First-principles data

Q: What does transition-state theory on r2SCAN+rVV10 give for MoO2Cl2 adsorbed on a full inhibitor layer of tris(dimethylamino)(methyl)silane (bound by SiMe(NMe2)3 + H* → SiC5H15N2* + C2H7N; 1.4 per nm²), less one molecule per cell, on non-crystalline SiO₂ with 4.1 surface OH groups per square nanometer (A = 1.45 nm² per cell) (remark: not checked against measurements; one patch of a glass that a learned potential made; the slab has a lower form; with estimated vibrations)?
A: The molecular desorption activation energy from the local Arrhenius slope at 400 °C is 0.90 eV, the base-10 logarithm of the Arrhenius A factor for non-dissociative desorption in s⁻¹ at 400 °C is 18.2, the base-10 logarithm of the rate constant for desorption of the intact molecule in s⁻¹ at 250 °C is 9.5, the base-10 logarithm of the rate constant for desorption of the intact molecule in s⁻¹ at 400 °C is 11.5 and the base-10 logarithm of the rate constant for desorption of the intact molecule in s⁻¹ at 550 °C is 12.7.

Task: estimate the transition-state theory on rev-vdW-DF2//r2SCAN+rVV10 result for (cyclopentadienyl)tris(dimethylamido)zirconium adsorbed on a full inhibitor layer of aniline (bound by aniline → C6H6N* + ½ H2; 2.0 per nm²), less one molecule per cell, on bare W(110) surface (A = 1.48 nm² per cell) (remark: not checked against measurements; with estimated vibrations).
Answer: molecular desorption activation energy from the local Arrhenius slope at 250 °C 1.32 eV, base-10 logarithm of the rate constant for desorption of the intact molecule in s⁻¹ at 150 °C 8.4 and base-10 logarithm of the rate constant for desorption of the intact molecule in s⁻¹ at 250 °C 11.4

Task: estimate the transition-state theory on optB88-vdW//r2SCAN+rVV10 result for dicarbonyl(cyclopentadienyl)(ethyl)ruthenium adsorbed on amorphous HfO2 with 6.7 OH per nm² (1.19 nm² cell) (remark: not checked against measurements; one patch of a glass that a learned potential made).
Answer: molecular desorption activation energy from the local Arrhenius slope at 250 °C 1.04 eV, base-10 logarithm of the rate constant for desorption of the intact molecule in s⁻¹ at 150 °C 5.8, base-10 logarithm of the rate constant for desorption of the intact molecule in s⁻¹ at 250 °C 8.2, base-10 logarithm of the rate constant for desorption of the intact molecule in s⁻¹ at 350 °C 9.8 and base-10 logarithm of the rate constant for desorption of the intact molecule in s⁻¹ at 450 °C 11.0

Task: estimate the transition-state theory on r2SCAN+rVV10 result for benzaldehyde adsorbed on a-Si₃N₄ with 4.3 NH₂/nm² and 4.3 NH/nm² (A = 1.16 nm² per cell) (remark: not checked against measurements; one patch of a glass that a learned potential made; the slab has a lower form).
Answer: molecular desorption activation energy from the local Arrhenius slope at 250 °C 0.71 eV, base-10 logarithm of the Arrhenius A factor for non-dissociative desorption in s⁻¹ at 250 °C 17.2, base-10 logarithm of the rate constant for desorption of the intact molecule in s⁻¹ at 150 °C 8.7, base-10 logarithm of the rate constant for desorption of the intact molecule in s⁻¹ at 250 °C 10.3, base-10 logarithm of the rate constant for desorption of the intact molecule in s⁻¹ at 350 °C 11.4 and base-10 logarithm of the rate constant for desorption of the intact molecule in s⁻¹ at 450 °C 12.2

Task: estimate the transition-state theory on r2SCAN+rVV10 result for trimethylaluminium adsorbed on bare Ru(0001) surface (A = 1.01 nm² per cell).
Answer: molecular desorption activation energy from the local Arrhenius slope at 250 °C 2.25 eV, base-10 logarithm of the Arrhenius A factor for non-dissociative desorption in s⁻¹ at 250 °C 19.2, base-10 logarithm of the rate constant for desorption of the intact molecule in s⁻¹ at 150 °C -7.6, base-10 logarithm of the rate constant for desorption of the intact molecule in s⁻¹ at 250 °C -2.5, base-10 logarithm of the rate constant for desorption of the intact molecule in s⁻¹ at 350 °C 1.0 and base-10 logarithm of the rate constant for desorption of the intact molecule in s⁻¹ at 450 °C 3.4

Q: What does transition-state theory on ωB97M-V//r2SCAN+rVV10 give for HfCl4 adsorbed on a full inhibitor layer of acetic acid (bound by AcOH + OH* → C2H3O2* + H2O; 5.4 per nm²), less one molecule per cell, on non-crystalline Al₂O₃ with 7.2 surface OH groups per square nanometer (A = 1.11 nm² per cell) (remark: not checked against measurements; one patch of a glass that a learned potential made; the reference layer relaxed to a lower form; the slab has a lower form; with estimated vibrations)?
A: The molecular desorption activation energy from the local Arrhenius slope at 250 °C is 1.92 eV, the base-10 logarithm of the rate constant for desorption of the intact molecule in s⁻¹ at 150 °C is -4.7, the base-10 logarithm of the rate constant for desorption of the intact molecule in s⁻¹ at 250 °C is -0.3 and the base-10 logarithm of the rate constant for desorption of the intact molecule in s⁻¹ at 350 °C is 2.6.